Simulation summary

crystal; symmetry; method; remark; mean atomic volume [Å^3/atom]
Cd2Al2Te4Se; P-3m1; vdW-DF-cx; -; 30
AlAu₆Co; P4/mmm; EAM (force field); not the ground state; 16